Simulation summary

Within HSE06 on r2SCAN geometries, a Ga atom (bonded to 4 O; 3.66 Å from the defect) at an O vacancy holding one H (charge +1; as H on metal; the missing O was bonded to 3 Ga; nearest metals Ga at 1.8 Å, Ga at 2.2 Å, Ga at 2.3 Å, Ga at 2.8 Å and Ga at 3.4 Å) in amorphous indium gallium oxide with an atomic In:Ga ratio of 1:5 (remark: such values missed their lab check; a learned potential made the glass) is found to have a C_Q (e²qQ/h) of ⁷¹Ga of -15.1 MHz.
pseudomorphic Au on bare TiN(111), ending in Ti (1 monolayer) was studied in r2SCAN+rVV10 (remark: the slab's magnetism may be an artefact), where its electronic work function (EWF) equals 4.37 eV, its d_min between first-ML atoms and substrate Ti equals 2.76 Å, its Bader partial charge per atom in the first layer equals -0.60 e, its surface-layer spin moment per atom, magnitude, from Hirshfeld analysis equals 0.00 μB and its d-band center of the top layer relative to the Fermi level equals -4.33 eV.